DFT results

[r²SCAN on r²SCAN+rVV10 geometries] Si3N4(0001) (β phase, NH2: 6.0 nm⁻², NH: 6.0 nm⁻²), surface N atom (bonded to 2 H and Si, and to Al of the adsorbate; donating an H bond to N; level with the adsorbate-free surface's top heavy atom; one of 2 alike) beside the adsorbed product of the step N-H* + AlMe2(OiPr) → N-AlMe(OiPr)* + CH4, coverage 0.67 per nm² (remark: the product may have lower forms): Bader charge of N (ground state) = -1.64 e, Bader charge of N (with the core hole, counting its charge) = -1.46 e, range of the initial-state N 1s shifts over the like atoms (highest less lowest) = 0.21 eV
[r²SCAN on r²SCAN+rVV10 geometries] SiO2(0001) (α-quartz, 9.7 geminal silanols/nm²), N atom (in C11H25HfN3; bonded to H, 2 C and Hf; donating an H bond to O; N-C 1.47 to 1.48 Å, N-Hf 2.39 Å) of reacted HfCp(NMe2)3 (turned into C11H25HfN3 (with H2 from the slab, on O)), coverage 0.70 per nm² (remark: other products may be lower): Bader charge of N (ground state) = -1.21 e, Bader charge of N (with the core hole, counting its charge) = -1.20 e, adsorbate's gain of Bader electrons with the core hole (which overstates the charge transfer) = 0.09
[r²SCAN on r²SCAN+rVV10 geometries] bare (10-10) face of AlN, N atom (in C6H18HfN3; bonded to 2 C and Hf, and to Al of the surface; one of 2 alike) of the adsorbed product of the step Hf(NMe2)4 → Hf(NMe2)3* + NMe2*, coverage 1.08 per nm² (remark: the product may have lower forms): Bader charge of N (ground state) = -1.45 e, Bader charge of N (with the core hole, counting its charge) = -1.29 e, adsorbate's gain of Bader electrons with the core hole (which overstates the charge transfer) = 0.20, range of the initial-state N 1s shifts over the like atoms (highest less lowest) = 0.08 eV